Calculated properties

Cu3Te2O6Br2 [C2/m]
functional: r²SCAN+rVV10
formation enthalpy: -0.86 eV atom⁻¹

CdCa2Li [Fm-3m]
functional: r2SCAN meta-GGA
formation enthalpy: -0.21 eV atom⁻¹

Ni3K2Te4 [Fmmm]
functional: GGA-PBE
density ρ: 4.88 g/cm³
decomposition energy (negative if stable): 29 meV per atom
cohesive energy per atom: 3.29 eV atom⁻¹

Al2O2ClF [P21]
functional: r²SCAN+rVV10
formation enthalpy: -3.00 eV atom⁻¹

GeAs2Te4 [R3m]
functional: HSE06 hybrid DFT
calculated Eg (direct): 0.07 eV

CoSrH3 [Pm-3m]
functional: r2SCAN meta-GGA
largest atom-resolved magnetic moment: 1.52 μB
μ0M: 0.00 T
lowest energy among non-FM spin configurations, referenced to FM: -232 meV per magnetic atom

double perovskite ScNaCs2F6
functional: DD-r²SCANH with spin-orbit coupling
DD-r²SCANH Eg(min. direct) − Eg(fundamental): 0.00 eV

KMgPd2Zn2 [Cmmm]
functional: a learned potential, which relaxed it where DFT didn't
MLIP equilibrium volume V0: 19.87 Å³ per atom
formation energy ΔEf predicted by a machine-learned interatomic potential (MLIP) for its own relaxed structure: -0.333 eV atom⁻¹
ΔE_hull from MLFF-only structural relaxation: 175 meV per atom

cobalt metaborate [Imm2]
functional: r²SCAN+U
formation enthalpy: -2.27 eV atom⁻¹

MnCrGeO6 [Pm]
functional: r²SCAN+U
formation enthalpy: -1.94 eV atom⁻¹

Cr2MnO6 [P42/mnm]
functional: r²SCAN+U
volume: 9.4 Å³ per atom

Au4Pd3Tb [P4222]
functional: r2SCAN meta-GGA
volume: 17.4 Å³ per atom

antiperovskite SnSc3C
functional: r2SCAN meta-GGA
formation enthalpy: -0.90 eV atom⁻¹

Hf9C8 [P-3m1]
functional: r2SCAN meta-GGA
formation enthalpy: -1.01 eV atom⁻¹

Rh4YSi4 [I4/mmm]
functional: the learned potential PET-MAD
relative energy ΔE of the lowest-energy competitor found (crystal = 0, energies and relaxed geometries from the same ML force field): 40 meV per atom

TlLa3 [Pm-3m], spin polarization neglected
functional: r2SCAN meta-GGA
density ρ: 7.92 g/cm³
cohesive energy per atom: 3.78 eV atom⁻¹
total DOS at the Fermi energy: 1.65 per eV per atom